With r2SCAN ΔSCF on HSE06 geometries, we obtain for an added S atom (bonded to 2 O at 1.64 to 1.66 Å with an angle of 98°; 1.3 Å into the amorphous In3GaZn2O8 from the interface) at an O vacancy with added S (charge +4; 1.3 Å into the amorphous In3GaZn2O8 from the interface) in a stack of amorphous In3GaZn2O8 with an amorphous Al2O3 overlayer (remark: atoms' shifts narrowly missed their lab check; one small model of the interface; includes a wider rearrangement of the stack; atoms move off their sites; the passivant doesn't stay bonded at the defect) a S 2p3/2 photoelectron binding energy E_b (from the a-In3GaZn2O8 valence-band top, scale anchored to one experimental line) of 164.18 eV.
Calculations on C2H4 on an otherwise clean Cu(100) surface (molecularly adsorbed at 0.99 per nm²) with r2SCAN+rVV10 yield an E_def(surface) of 0.09 eV, an energy cost of distorting the adsorbate from its free geometry to its adsorbed geometry of 0.14 eV, an interaction energy of the strained adsorbate and surface in the distortion/interaction analysis of -1.00 eV, an adsorption energy contribution from nonlocal vdW correlation of -0.25 eV, a ΔZPVE upon adsorption of 0.03 eV and a highest harmonic ν̃ of the adsorbate of 3192 cm^-1.
With transition-state theory on PBEsol, we obtain for an adsorbed Co monomer on Rh(111) stretched biaxially by 1.5% (remark: not checked against measurements) a k_hop per path along the easiest direction (T = 25 °C) of 2.3e+08 s⁻¹, a k_hop per path along the easiest direction (T = 100 °C) of 1.6e+09 s⁻¹, a k_hop per path along the easiest direction (T = 250 °C) of 1.4e+10 s⁻¹ and a k_hop per path along the easiest direction (T = 400 °C) of 4.8e+10 s⁻¹.
With CCSD(T) with measured sublimation enthalpies and rev-vdW-DF2's formation energy of the solid, we obtain for the reaction Ti(CH3)2Cp2(g) + 2 SiHCl3(g) + 18 H2(g) → TiSi2(s) + 12 CH4(g) + 6 HCl(g) a 298 K reaction enthalpy of -7.33 eV.
Calculations on SiMe2(NMe2)2 adsorbed on a free monolayer of WS2 (molecularly adsorbed at 0.72 per nm²) with ωB97M-V//r2SCAN+rVV10 (remark: not checked against measurements) yield an E_ads (negative for stable adsorption) of -0.67 eV.
Calculations on hydrogen abstraction from H2O* by acac*, yielding OH* and Hacac*, on Ir(100) (Hacac: acetylacetone (enol), acac: acetylacetonate) with rev-vdW-DF2 (remark: this method missed its lab check) yield an activation energy E_a (reference: reactants adsorbed separately) of 0.58 eV.
With rev-vdW-DF2, we obtain for the reaction AlH2(MeCp)* → AlH2* + (MeCp)* on Al-terminated D023-ZrAl3(110) a d(Al–C) at the transition state for the bond being cleaved of 2.38 Å, a ν_imag of the transition state (magnitude, slab frozen) of 41 cm^-1, a Q_ads^TS (Bader, net) of -1.18 e and a zero-point energy correction to the forward activation energy of -0.05 eV.
With r2SCAN, we obtain for Os on Ge's site in rutile GeO2 in P42/mnm (in its lowest form at each charge) (remark: not checked against measurements) a relaxation volume at charge +2, Fermi level at the top of the valence band of 5.1 Å3, a charge-state +2 relaxation volume, Fermi level pinned to the conduction band edge of 21.6 Å3, a dE_f/dε_∥ ((001) biaxial strain, tension positive, charge state +2, E_F = E_VBM) of -26 meV/% and a strain derivative of the defect formation energy under uniaxial tension along [100], charge state +2, Fermi level at the VBM of -7 meV/%.
Calculations on a parallel bilayer of CdI2-type PbBr2 in AbC CaB stacking (stacking listed bottom to top, anions in uppercase) with HSE06-D3(BJ) on r2SCAN+rVV10 geometries (remark: not checked against measurements; sensitive to the layer spacing, which this method didn't relax) yield an E_rel (reference: AbC AbC stacking) of 108.74 meV per unit cell.
Calculations on the nitrogen–tungsten complex (NO–WHf) in ordered Hf0.5Zr0.5O2 in Pc, #7 (polar orthorhombic phase, Hf and Zr in alternate (001) planes, charge -1, spin 1, on the O site with 2 Hf and 2 Zr at a mean 2.19 Å, about C1 symmetry, nucleus: W with 1 N at 2.05 Å and 6 O at 2.06 to 2.30 Å, part of the defect and with the most spin) with PBEsol on HSE06 geometries (remark: transition-metal guests' couplings missed their lab check; much of the isotropic part may be the PAW potential's error; the PAW potential made test molecules' isotropic parts too large; the orbital term is left out, and may be large; the isotropic part lacks core polarization) yield a ¹⁸³W isotropic hyperfine coupling constant of -108 MHz.
Calculations on Ga on Al's site next to interstitial N in wurtzite AlN in P63mc (in its lowest form at each charge) with DD-r2SCAN (remark: not checked against measurements) yield a (+2/+1) level relative to the valence band maximum of 0.95 eV, a rate of change with pressure of E_T − E_V for the (+2/+1) level of -5 meV/GPa and a pressure derivative of the (+2/+1) level depth below the conduction-band minimum of 49 meV/GPa.
Calculations on the gas-phase ligand exchange WH3Cl2 + BH3 → WH4Cl + BH2Cl with ωB97X-D3(BJ) yield a change in entropy from reactants to products at 298 K and 1 bar of 18.4 J/(mol K) and a reaction zero-point energy change ΔE_ZPE of -0.7 kJ mol⁻¹.
With HSE06 on r2SCAN geometries, we obtain for a Ga atom (bonded to 4 O; to 5 O without the defect; 2.25 Å from the defect) at an O vacancy (charge +2; the missing O was bonded to 2 In and 2 Ga; nearest metals In at 2.0 Å, Ga at 2.3 Å, Ga at 2.4 Å, In at 2.5 Å and In at 3.5 Å) in amorphous oxide of In and Ga in the atomic ratio 1:2 (remark: such values missed their lab check; a learned potential made the glass) a C_Q (e²qQ/h) of ⁷¹Ga of -24.1 MHz.
Calculations on O_i in a-In-Ga-Zn-O (In:Ga:Zn = 3:1:2) with HSE06 (relaxed in HSE06) (remark: a learned potential made the glass; not checked against measurements; it may sooner change its charge at some sites; a lower hop is often missed; the sites that gave a value needn't be typical) yield a standard deviation over sites of the lowest single-hop barrier (charge -2, the spare oxide ion moves on) of 0.37 eV.
Calculations on the fluorine–fluorine complex (FO–FO) in rutile (titanium(IV) oxide) (charge 0, spin 1, about C2 symmetry, nucleus: Ti with 6 O at 1.87 to 2.03 Å, 2.87 Å from the atom with the most spin, mean of 2 alike) with HSE06 (remark: hardly checked against measurements for such a metal; much of the isotropic part may be the PAW potential's error; the orbital term is left out, and may be large) yield a smallest-magnitude principal value of the ⁴⁷Ti hyperfine tensor of -0.33 MHz, an intermediate-magnitude principal value of the ⁴⁷Ti hyperfine tensor of 0.80 MHz, a principal value of A(⁴⁷Ti) with the largest magnitude of 1.61 MHz and an a_iso^core(⁴⁷Ti) of 2.22 MHz.
Calculations on an O atom (bonded to 2 Ga and 1 Zn; 3.22 Å from the defect) at interstitial H (charge +1; as a hydroxyl; nearest metals Ga at 2.6 Å, In at 2.7 Å, In at 2.7 Å, Zn at 3.2 Å and Ga at 3.2 Å) in amorphous phase of In-Ga-Zn-O with 2:3:1 cation stoichiometry with r2SCAN (remark: such values missed their lab check; a learned potential made the glass; includes a lasting rearrangement of the glass) yield a ¹⁷O NMR quadrupolar coupling parameter C_Q of 5.20 MHz and a quadrupolar asymmetry parameter η_Q of 0.48.
With DD-PBE0 on HSE06 geometries, we obtain for the magnesium–hydrogen complex (Mg_Al–H_i) in θ-aluminum(III) oxide (charge -1, spin 1/2, on the Al site with 6 O at a mean 1.93 Å, about C1 symmetry, nucleus: O with 3 Al at 1.78 to 1.87 Å, 2.25 Å from the atom with the most spin) (remark: this charge is never the stable one) a ¹⁷O isotropic hyperfine coupling constant of -42.0 MHz, a ¹⁷O anisotropic HFCC A_aniso (A∥ = A_iso + 2A_aniso) of -6.60 MHz, a ¹⁷O NQCC of 3.01 MHz and a Voronoi spin population of the atom of 0.038 electrons.
With PBEsol on r2SCAN+rVV10 geometries, we obtain for a substrate-free alpha-Al2O3 film (R-3c corundum) with (01-12) orientation and 8 layers of cations (4.8 × 4.8 × 13.0 Å indexing cell, p(2×2), bare, 2 Mg_Al with 1 V_O per 97 Å² cell, dopants in the sub-surface cation layer) (remark: the same calculation in r2SCAN+rVV10 missed its lab check; includes a move of the O vacancy to the surface) a segregation energy from the film center, negative if favorable of -0.865 eV per Mg.
With PBEsol, we obtain for the carbon–nitrogen complex (CB–NB) in hexagonal boron nitride (charge state 0, C1 symmetry, experimental lattice parameters) a shortest C–N bond length at the defect of 1.293 Å and a ⟨d(N–N)⟩ over 2 N neighbors of the defect N of 1.406 Å.
Calculations on the reaction Ni(acac)2* → Ni(CH3C(O)CC(CH3)O)(acac)* + H* on Al/Ni-terminated NiAl(110) precovered with 3.0 C2H5 per nm² (1.64 nm² cell, acac: acetylacetonate) with harmonic transition-state theory on rev-vdW-DF2 (remark: this method missed its lab check on clean surfaces' barriers; any barrier to entering the layer is left out; may be too fast, as any rise to the separated fragments isn't counted) yield a log10 of the probability of reaction per impinging gas molecule at 300 °C, provided the layer does not block it of -6.1.
With HISS, we obtain for interstitial O near the HfO2/Si(001) interface (0.7 Å into the Si from interface 1, the upper (001) face of Si against HfO2, bonded to 2 Hf + 1 Si at charge 0, bonded to 3 Hf at charge -2, Fermi level at the VBM of Si, against O2 molecules) (remark: one site in one model; the defect moves or rebonds away from this site; not checked against measurements) a formation energy (q = 0) of -4.33 eV.
With transition-state theory with Eckart tunneling on ωB97M-V//ωB97X-D3(BJ), we obtain for the metathesis reaction SnH(CH3)3 + SiH4 → SnH2(CH3)2 + SiH3CH3 in the gas phase (remark: not checked against measurements) a base-10 logarithm of the limiting high-pressure rate constant k_∞ in cm³ molecule⁻¹ s⁻¹ at 100 °C of -49.7, a base-10 logarithm of the limiting high-pressure rate constant k_∞ in cm³ molecule⁻¹ s⁻¹ at 200 °C of -42.0, a base-10 logarithm of the limiting high-pressure rate constant k_∞ in cm³ molecule⁻¹ s⁻¹ at 300 °C of -36.9 and a base-10 logarithm of the limiting high-pressure rate constant k_∞ in cm³ molecule⁻¹ s⁻¹ at 400 °C of -33.3.
With binary-encounter-Bethe (BEB) theory on G0W0 levels//ωB97X-D3(BJ), we obtain for gaseous GaMe2(NiPr2) (name: (diisopropylamido)dimethylgallium) (remark: not checked against measurements) an electron collisional ionisation rate coefficient in a Maxwellian plasma with kT_e = 2 eV of 8.3e-16 m³/s, an electron collisional ionisation rate coefficient in a Maxwellian plasma with kT_e = 3 eV of 6.3e-15 m³/s, an electron collisional ionisation rate coefficient in a Maxwellian plasma with kT_e = 5 eV of 4e-14 m³/s and an electron collisional ionisation rate coefficient in a Maxwellian plasma with kT_e = 10 eV of 2.1e-13 m³/s.
Calculations on the lanthanum–tantalum complex (LaZr–TaZr) in monoclinic zirconium(IV) oxide in P21/c, #14 (charge +1, spin 1/2, about C1 symmetry, nucleus: Zr with 7 O at 2.03 to 2.27 Å, 2.27 Å from the atom with the most spin) with r2SCAN on HSE06 geometries (remark: not checked against measurements; a lower, rearranged state exists) yield a C_Q(⁹¹Zr) of -22.5 MHz.